Calculated properties

When thermally driven ALD of Ru on Ru(10-11) with ruthenium 2,4-pentanedionate, Ru(C5H7O2)3, followed by H2O (doses: 10 Pa for 2 s then 100 Pa for 10 s, with 5 s purges, acac: acetylacetonate) is calculated with a mean-field microkinetic model on rev-vdW-DF2 (worse than guessing on published processes) (remark: this model missed its lab check; the precursor already loosens a ligand as it lands; the model has no sink for the precursor's carbon, so any that stays limits growth; self-limited growth), the net Ru growth per cycle (300 °C) is 1.9 atoms/nm² and the net Ru growth per cycle (400 °C) is 2.4 atoms/nm².